Calculated properties

Formula, Space group, Case, Method, Remark, Result
MgHf2Ir3, P4/mmm, "(101) surface, 9.0 Å film", r2SCAN+SOC, -, density of states within about 0.2 eV of the Fermi level 0.436 states/eV per atom
Al2Fe3Ti, P4/mmm, -, HSE06, -, density of states within about 0.2 eV of the Fermi level 0.213 states/eV per atom; spin polarisation near the Fermi level -34.08 %; largest spin moment on one atom 2.399 μB
(001) Cu2Au surface, I41/amd, 17.2 Å thick, v2-sregTM, doubtful, density of states within about 0.2 eV of the Fermi level 0.364 states/eV per atom
(110) Pt5Co3 surface, P4/mmm, 3.8 Å thick, HSEsol, "doubtful: the cells may be in different spin or electronic states, so their differences needn't come from the stated change", density of states within about 0.2 eV of the Fermi level 0.403 states/eV per atom; spin polarisation near the Fermi level -30.96 %; largest spin moment on one atom 2.527 μB
(100) Ga2PdCaGe surface, I4mm, 8.2 Å thick, HSE06, -, density of states within about 0.2 eV of the Fermi level 0.267 states/eV per atom
CuFeO, P4/nmm, "2D slab, 2 layers thick", LDA, not the ground state, density of states within about 0.2 eV of the Fermi level 0.729 states/eV per atom; spin polarisation near the Fermi level -39.14 %; largest spin moment on one atom 2.780 μB
BiCa, -, "(10-10) slab, ca. 13 Å thick, outermost calcium exchanged for magnesium", PBEsol, -, density of states within about 0.2 eV of the Fermi level 0.535 states/eV per atom
MoV2Te6, C2/m, "2D slab, 2 layers thick", HSE06+D3(BJ), doubtful, density of states within about 0.2 eV of the Fermi level 0.199 states/eV per atom
ZnCu2Au, I-4m2, -, HSEsol, -, density of states within about 0.2 eV of the Fermi level 0.231 states/eV per atom; mean Fermi velocity 14.06 10⁵ m/s
CrB-type YSi, Cmcm, -, r2SCAN, -, density of states within about 0.2 eV of the Fermi level 0.479 states/eV per atom; mean Fermi velocity 4.640 10⁵ m/s
Ga6FeY2, -, "(111) slab, thickness ≈ 15 Å, indices referred to the ordered cell, Zn substituted for the outermost Ga", HSE06, -, density of states within about 0.2 eV of the Fermi level 0.344 states/eV per atom; spin polarisation near the Fermi level -4.60 %; largest spin moment on one atom 2.917 μB
(10-11) Mo4Ti surface, R-3m, 11.0 Å thick, r2SCAN+rVV10, -, density of states within about 0.2 eV of the Fermi level 0.765 states/eV per atom
Rh6Ti2B, Fm-3m, -, PBEsol, -, density of states within about 0.2 eV of the Fermi level 0.565 states/eV per atom
(110) Ir8BaP4 surface, I4/m, 7.3 Å thick, LDA, -, density of states within about 0.2 eV of the Fermi level 0.461 states/eV per atom
PdAu2In, I-4m2, "(100) surface, 4.1 Å film", PBEsol, -, density of states within about 0.2 eV of the Fermi level 0.490 states/eV per atom
(001) Al6Rh5Ru surface, Immm, 18.9 Å thick, LDA, -, density of states within about 0.2 eV of the Fermi level 0.280 states/eV per atom
LaY4Au5, P4/mmm, "(110) surface, 7.5 Å film", HSE06, -, density of states within about 0.2 eV of the Fermi level 0.637 states/eV per atom
(001) CuPd2 surface, I4/mmm, 11.0 Å thick, r2SCAN+SOC, doubtful, density of states within about 0.2 eV of the Fermi level 1.086 states/eV per atom
ScLa4, -, "(110) slab, thickness ≈ 8 Å, indexed as {100} in the underlying cubic cell", HISS, -, density of states within about 0.2 eV of the Fermi level 1.381 states/eV per atom
(100) WTiSi4 surface, C2/m, 13.6 Å thick, LDA, -, density of states within about 0.2 eV of the Fermi level 0.539 states/eV per atom
(010) PdRh5Y6 surface, Cmmm, 14.4 Å thick, HISS, -, density of states within about 0.2 eV of the Fermi level 0.456 states/eV per atom
(101) NiPt4V5 surface, P4/mmm, 5.3 Å thick, BEEF-vdW, -, density of states within about 0.2 eV of the Fermi level 1.098 states/eV per atom
(001) FeHfGe surface, P4/nmm, 12.4 Å thick, HSE06, -, density of states within about 0.2 eV of the Fermi level 0.326 states/eV per atom
TiAuAl, P63/mmc, "(11-20) surface, 6.6 Å film", PBEsol, -, density of states within about 0.2 eV of the Fermi level 0.946 states/eV per atom